{"compound": "Rh3Zn", "space_group": "I4/mmm", "method": "r²SCAN", "elastic modulus c11 [GPa]": 322, "elastic modulus c12 [GPa]": 194, "elastic modulus c13 [GPa]": 190, "elastic modulus c33 [GPa]": 326, "elastic modulus c44 [GPa]": 136, "elastic modulus c66 [GPa]": 127}
{"compound": "LaAgW2O8", "space_group": "P-1", "method": "r²SCAN", "elastic modulus c45 [GPa]": 11.3, "elastic modulus c46 [GPa]": -14.0, "elastic modulus c56 [GPa]": -8.1}
{"compound": "InO(OH)", "space_group": "P213", "method": "r²SCAN", "elastic modulus c11 [GPa]": 262, "elastic modulus c12 [GPa]": 102, "elastic modulus c44 [GPa]": 73.9}
{"compound": "Ag2CoF6Zn", "space_group": "P21/c", "method": "r2SCAN+U", "elastic modulus c44 [GPa]": 25.8, "elastic modulus c55 [GPa]": 24.8, "elastic modulus c66 [GPa]": 24.7, "elastic modulus c15 [GPa]": 0.0, "elastic modulus c25 [GPa]": -1.0, "elastic modulus c35 [GPa]": 0.5}
{"compound": "OS2Sr3", "space_group": "C2/c", "method": "r²SCAN", "elastic modulus c11 [GPa]": 116, "elastic modulus c12 [GPa]": 23.1, "elastic modulus c13 [GPa]": 41.4, "elastic modulus c22 [GPa]": 87.2, "elastic modulus c23 [GPa]": 22.3, "elastic modulus c33 [GPa]": 112}
{"compound": "Al9Ni2Y3", "space_group": "Immm", "method": "r²SCAN", "elastic modulus c44 [GPa]": 65.7, "elastic modulus c55 [GPa]": 90.3, "elastic modulus c66 [GPa]": 67.4}
{"compound": "Al5Ir6Mg", "space_group": "Immm", "method": "r²SCAN", "elastic modulus c11 [GPa]": 426, "elastic modulus c12 [GPa]": 145, "elastic modulus c13 [GPa]": 140, "elastic modulus c22 [GPa]": 419, "elastic modulus c23 [GPa]": 146, "elastic modulus c33 [GPa]": 427}
{"compound": "AgCuF6", "space_group": "R-3", "method": "r²SCAN", "elastic modulus c11 [GPa]": 60.9, "elastic modulus c12 [GPa]": -5.7, "elastic modulus c13 [GPa]": 31.9, "elastic modulus c33 [GPa]": 92.6, "elastic modulus c44 [GPa]": 51.4, "elastic modulus c14 [GPa]": -24.1}
{"compound": "La2O4", "space_group": "Immm", "method": "r²SCAN", "elastic modulus c11 [GPa]": 219, "elastic modulus c12 [GPa]": 55.8, "elastic modulus c13 [GPa]": 80.2, "elastic modulus c22 [GPa]": 125, "elastic modulus c23 [GPa]": 62.3, "elastic modulus c33 [GPa]": 170}
{"compound": "IrPt3Si4", "space_group": "Pm", "method": "r²SCAN", "elastic modulus c44 [GPa]": 113, "elastic modulus c55 [GPa]": 109, "elastic modulus c66 [GPa]": 65.7, "elastic modulus c15 [GPa]": 3.1, "elastic modulus c25 [GPa]": 1.4, "elastic modulus c35 [GPa]": 0.5}
{"compound": "PdSi3Y3", "space_group": "C2/m", "method": "r²SCAN", "elastic modulus c11 [GPa]": 181, "elastic modulus c12 [GPa]": 72.0, "elastic modulus c13 [GPa]": 53.3, "elastic modulus c22 [GPa]": 181, "elastic modulus c23 [GPa]": 58.5, "elastic modulus c33 [GPa]": 183}
{"compound": "BaPdSn2", "space_group": "Cmcm", "method": "r²SCAN", "elastic modulus c44 [GPa]": 35.4, "elastic modulus c55 [GPa]": 25.5, "elastic modulus c66 [GPa]": 30.2}
{"compound": "NiS2Se4Ta2", "space_group": "C2/m", "method": "r2SCAN+rVV10", "elastic modulus c44 [GPa]": 17.7, "elastic modulus c55 [GPa]": 17.5, "elastic modulus c66 [GPa]": 8.9, "elastic modulus c15 [GPa]": 2.3, "elastic modulus c25 [GPa]": 3.7, "elastic modulus c35 [GPa]": 21.3}
{"compound": "GaIn5Sr6", "space_group": "Cmmm", "method": "r²SCAN", "elastic modulus c11 [GPa]": 65.9, "elastic modulus c12 [GPa]": 3.2, "elastic modulus c13 [GPa]": 24.2, "elastic modulus c22 [GPa]": 66.9, "elastic modulus c23 [GPa]": 24.0, "elastic modulus c33 [GPa]": 45.7}
{"compound": "Cu5Mg", "space_group": "C2/m", "method": "r²SCAN", "elastic modulus c46 [GPa]": -0.8}
{"compound": "Ba2BiMgSb", "space_group": "Cmc21", "method": "r2SCAN+rVV10", "elastic modulus c11 [GPa]": 65.2, "elastic modulus c12 [GPa]": 21.4, "elastic modulus c13 [GPa]": 22.7, "elastic modulus c22 [GPa]": 49.7, "elastic modulus c23 [GPa]": 22.6, "elastic modulus c33 [GPa]": 36.2}